DFT results

ωB97M-V/SMD//B3LYP-D4 predicts that the second transition state in the aqueous cleavage of the Ge-N bond of GeF3-NHGe(OH)3 (a cluster model of the oxidised surface of a nitride of Ge) by HF (3 further explicit waters, etchant at 1 mol/L, associative path; at this point: H transfer) has a Wiberg bond index of the Ge–N bond to the leaving group of 0.70, an IAO-derived charge of the germanium center of 1.87 e and a partial charge on the leaving nitrogen from intrinsic atomic orbital analysis of -0.99 e.
ωB97M-V/SMD//B3LYP-D4 predicts that the second intermediate in the aqueous cleavage of the Ge-N bond of GeF3-NHGe(OH)3 (a cluster model of the oxidised surface of a nitride of Ge) by H2O2 (keeping its O-O bond) (3 further explicit waters, etchant at 1 mol/L, associative path; at this point: adduct) has a Wiberg bond index of the Ge–N bond to the leaving group of 0.77, an IAO-derived charge of the germanium center of 1.82 e, a partial charge on the leaving nitrogen from intrinsic atomic orbital analysis of -1.07 e and a Wiberg bond order (WBO) of the new germanium–oxygen bond of 0.69.